[ωB97M-V/SMD//B3LYP-D4] the aqueous cleavage of the Si-C bond of SiF3-CH2Si(OH)3 (a cluster model of SiC or SiCO) by OH⁻, 3 further explicit waters, etchant at 1 mol/L, associative path (remark: this method missed its lab check): electronic energy change on forming the reactant complex from the isolated reactants = -89.9 kJ mol⁻¹, electronic energy of the first transition state relative to the separated reactants (2 Si-O bonds form and H transfer) = -46.7 kJ/mol, E_elec rel. to isolated reactants (INT, adduct) = -112.3 kJ mol⁻¹, E_elec(TS2, Si–C breaking and H transfer) − E_elec(separated reactants) = -3.3 kJ mol⁻¹, ΔE_elec of the product complex vs. separated reactants = -243.1 kJ mol⁻¹